DFT results

1. Ti5NbAl2C4 (P3m1): LDA DOS near E_F (about ±0.4 eV) 0.346 states/eV per atom
2. Cu2Al2Se3S (No. 6): optPBE-vdW m_e* 0.56 mₑ
3. W2Ti2S7Se (P3m1): rVV10 elastic tensor component C33 55.35 GPa, elastic tensor component C44 8.34 GPa, Poisson's ratio from the Hill-averaged bulk and shear moduli 0.283
4. V2MoIr (No. 225): vdW-DF2 E_f -0.33 eV/atom